DFT (r2SCAN) gives the C_O-C_O associate in monoclinic ZrO₂ (charge -2, on the O site with 4 Zr at 2.15 to 2.27 Å and the O site with 3 Zr at 2.05 to 2.16 Å, atom: Zr with 5 O at 2.04 to 2.51 Å and 2 C at 2.13 to 2.19 Å, 2.1 Å from the defect) a Bader charge of Zr (ground state) of 2.37 e and a change in the Bader charge of Zr (from the perfect crystal) of -0.29 e.